{"formula": "C49 zirconium disilicide", "xc": "HSE06+D3", "E_form [eV atom⁻¹]": -0.83, "measured": "formation enthalpy -162 kJ/mol"}